DFT results

| formula | case | theory | remark | result |
|---|---|---|---|---|
| pristine Re(0001) | ordered monolayer of the amine C12H27N (R-NH2 → RNH2*, R = dodecyl), molecules packed at 3.81 per nm², 1 to a cell | r²SCAN+rVV10 on rev-vdW-DF2 geometries | not checked against measurements | reaction energy per molecule relative to the uncoated surface and gas-phase molecules (negative = favorable) -2.16 eV; work function of the bare surface 5.18 eV |
| bare wurtzite ZnO(101̄0) | ordered monolayer of the carboxylic acid C12H22O2 (R-COOH → RCOO* + H*, R = undec-10-enyl, H* on a surface anion), molecules packed at 2.98 per nm², 1 to a cell | optB88-vdW on rev-vdW-DF2 geometries | not checked against measurements | reaction energy per molecule relative to the uncoated surface and gas-phase molecules (negative = favorable) -3.57 eV |
| bare RuO2(110) | ordered monolayer of the alcohol C12H26O (R-OH → RO* + H*, R = dodecyl, H* on a surface anion), 5.1 molecules per nm², 2 per cell | BEEF-vdW on rev-vdW-DF2 geometries | not checked against measurements; r2SCAN+rVV10's magnetism here may be an artefact; protons moved, so the layer isn't quite the equation's product; without spin, though the layer may be magnetic | reaction energy per molecule relative to the uncoated surface and gas-phase molecules (negative = favorable) -1.82 eV |
| pristine Rh(111) | ordered monolayer of the carboxylic acid C8H8O2 (R-COOH → RCOO* + ½ H2, R = benzyl), molecules packed at 4.6 per nm², 2 to a cell | r²SCAN+rVV10 on rev-vdW-DF2 geometries | not checked against measurements | reaction energy per molecule relative to the uncoated surface and gas-phase molecules (negative = favorable) -1.40 eV; work function of the bare surface 5.25 eV |
| pristine Al(111) | ordered monolayer of the phosphonic acid C4H11O3P (R-PO(OH)2 → RPO3H* + ½ H2, R = butyl), molecules packed at 4.15 per nm², 2 to a cell | rev-vdW-DF2 | not checked against measurements; a thicker slab binds a little more weakly | reaction energy per molecule relative to the uncoated surface and gas-phase molecules (negative = favorable) -2.77 eV; monolayer formation energy per unit area from the uncoated surface and the gas (negative if favourable) -11.5 eV/nm² |
| pristine W(110) | ordered monolayer of the phosphonic acid C18H39O3P (R-PO(OH)2 → RPO3H* + ½ H2, R = octadecyl), molecules packed at 4.72 per nm², 1 to a cell | r²SCAN+rVV10 on rev-vdW-DF2 geometries | not checked against measurements | reaction energy per molecule relative to the uncoated surface and gas-phase molecules (negative = favorable) -4.54 eV; work function of the bare surface 5.02 eV |
| bare (100) surface of TiN | ordered monolayer of the amine C10H6F17N (R-NH2 → RNH2*, R = 1H,1H,2H,2H-perfluorodecyl), molecules packed at 2.8 per nm², 1 to a cell | rev-vdW-DF2 | not checked against measurements | reaction energy per molecule relative to the uncoated surface and gas-phase molecules (negative = favorable) -1.55 eV; monolayer formation energy per unit area from the uncoated surface and the gas (negative if favourable) -4.3 eV/nm²; work function of the bare surface 3.20 eV |
| bare AlN(10-10) | ordered monolayer of the carboxylic acid C7H6O2 (R-COOH → RCOO* + H*, R = phenyl, H* on a surface anion), 4.32 molecules per nm², 2 per cell | r²SCAN+rVV10 on rev-vdW-DF2 geometries | not checked against measurements | reaction energy per molecule relative to the uncoated surface and gas-phase molecules (negative = favorable) -4.58 eV |
| pristine Ta(110) | ordered monolayer of C6H6O (R-OH → RO* + ½ H2, R = phenyl), molecules packed at 5.21 per nm², 2 to a cell | r²SCAN+rVV10 on rev-vdW-DF2 geometries | not checked against measurements | reaction energy per molecule relative to the uncoated surface and gas-phase molecules (negative = favorable) -2.52 eV; work function of the bare surface 5.02 eV |
| bare TiC(100) | ordered monolayer of the phosphonic acid C8H19O3P (R-PO(OH)2 → RPO3H* + ½ H2, R = octyl), 3.57 molecules per nm², 1 per cell | BEEF-vdW on rev-vdW-DF2 geometries | not checked against measurements | reaction energy per molecule relative to the uncoated surface and gas-phase molecules (negative = favorable) -1.86 eV; work function of the bare surface 4.66 eV |
| pristine Ag(111) | ordered monolayer of the alcohol C4H10O (R-OH → RO* + ½ H2, R = butyl), molecules packed at 3.97 per nm², 2 to a cell | r²SCAN+rVV10 on rev-vdW-DF2 geometries | not checked against measurements | reaction energy per molecule relative to the uncoated surface and gas-phase molecules (negative = favorable) -0.18 eV; work function of the bare surface 4.53 eV |
| bare tetragonal SrTiO3(001), TiO2-ended | ordered monolayer of the sulfonic acid C6H6O3S (R-SO3H → RSO3* + H*, R = phenyl, H* on a surface anion), molecules packed at 2.2 per nm², 2 to a cell | BEEF-vdW on rev-vdW-DF2 geometries | not checked against measurements | reaction energy per molecule relative to the uncoated surface and gas-phase molecules (negative = favorable) -2.44 eV |